First-principles data

compound  symmetry  case  functional  remark  result  expt.
Pb2MgZnSe4  #47  -  OFR2  -  DOS within ~0.2 eV of EF 0.154 states/eV per atom  -
NbHfB2  #38  -  r²SCAN  -  DOS within ~0.2 eV of EF 0.321 states/eV per atom; average electron speed at the Fermi level 5.540 10⁵ m/s  -
Y2TaP3O  #71  -  PBEsol  -  DOS within ~0.2 eV of EF 0.138 states/eV per atom; GH 48.46 GPa; polycrystalline Young's modulus (Hill) 128.0 GPa; VRH Poisson's ratio 0.321; polycrystalline longitudinal elastic wave velocity vl 5.652 km/s; transverse elastic wave velocity in the polycrystal 2.903 km/s  -
Pd4Ag2ZnGa  #123  -  rMS-RPBEl  -  DOS within ~0.2 eV of EF 0.274 states/eV per atom  -
Fe7Al  #139  -  LDA  -  DOS within ~0.2 eV of EF 1.016 states/eV per atom; spin polarisation in the vicinity of the Fermi level 23.36 %; GH 107.0 GPa; polycrystalline Young's modulus (Hill) 277.6 GPa; elastic stiffness coefficient c11 409.8 GPa; elastic stiffness coefficient c12 78.04 GPa  -
Zr4N3  #65  biaxial ε∥ = -1.2%, (001) plane  PBEsol  -  DOS within ~0.2 eV of EF 0.375 states/eV per atom; elastic strain energy 5.305 meV per atom; average in-plane stress (σxx + σyy)/2 (tensile > 0) -5.134 GPa  -
RbAgBr3  #87  +3% uniaxial deformation along [100], cell otherwise fixed  PBEsol  -  DOS within ~0.2 eV of EF 0.216 states/eV per atom; elastic strain energy 1.870 meV per atom; σ_uniaxial (tensile > 0) 0.732 GPa  -
Ni7AlGe2  I4/mmm  +1.5% biaxial strain in the (001) plane  LDA  -  DOS within ~0.2 eV of EF 0.417 states/eV per atom  -
Mn2PtPdNi2  P4/mmm  -  PBEsol  -  DOS within ~0.2 eV of EF 1.040 states/eV per atom; spin polarisation in the vicinity of the Fermi level -20.19 %; maximum local spin moment 3.567 μ_B; element-resolved orbital moment for the most magnetic element 0.007 μ_B  -
NpOs2Si2  #139  -  PBEsol  -  DOS within ~0.2 eV of EF 2.087 states/eV per atom; spin polarisation in the vicinity of the Fermi level 72.60 %; maximum local spin moment 3.256 μ_B  -
Nb2RuCo3  R-3m  -  LDA (VWN)  -  DOS within ~0.2 eV of EF 1.514 states/eV per atom  -
K2BaIrO5  #71  pressurized to 6 GPa  r²SCAN  -  DOS within ~0.2 eV of EF 0.591 states/eV per atom  -
SrPbCu2As2  #164  -  HSE06  -  DOS within ~0.2 eV of EF 0.110 states/eV per atom  -
Rh3Zn2Sb  #164  uniaxial [11-20] strain of -1.6%  mBEEF  -  DOS within ~0.2 eV of EF 0.392 states/eV per atom  -
RhIn3  #63  pressurized to 4 GPa  OFR2  -  DOS within ~0.2 eV of EF 0.336 states/eV per atom  -
Sc5Ag4Al  #123  biaxial ε∥ = +0.75%, (100) plane  r2SCAN+SOC  -  DOS within ~0.2 eV of EF 0.650 states/eV per atom  -
Fe3CoPt2  #10  biaxial ε∥ = -3.6%, (010) plane  TM  -  DOS within ~0.2 eV of EF 0.509 states/eV per atom; spin polarisation in the vicinity of the Fermi level -43.33 %; maximum local spin moment 2.849 μ_B  -
Hf8In  #139  -  PBEsol  -  DOS within ~0.2 eV of EF 1.006 states/eV per atom  -
TiRh  P4/mmm  +3% uniaxial strain along [001]  HSE12s  doubtful: the average over energy may be far from the value at the Fermi level itself, and can even change the other way  DOS within ~0.2 eV of EF 0.739 states/eV per atom  -
MgInB4  #191  -  HSE06  -  DOS within ~0.2 eV of EF 0.107 states/eV per atom  -
hexagonal FeGe  P6/mmm  -  LDA  -  DOS within ~0.2 eV of EF 0.888 states/eV per atom; spin polarisation in the vicinity of the Fermi level -57.34 %; maximum local spin moment 1.358 μ_B  ordered moment = 1.7 μB (hexagonal, for Fe, neutron diffraction)
Ti2Ni4ZnAl  #164  with the lattice vectors of Hf2Ni4ZnAl  WC  -  DOS within ~0.2 eV of EF 0.829 states/eV per atom  -
CaCoAs2  #129  pressurized to 6 GPa  PBEsol  -  DOS within ~0.2 eV of EF 0.707 states/eV per atom  -
Hg3Cu7  C2/m  +3% uniaxial strain along [001], other dimensions held  PBEsol  -  DOS within ~0.2 eV of EF 0.282 states/eV per atom; σ_uniaxial (tensile > 0) 4.510 GPa  -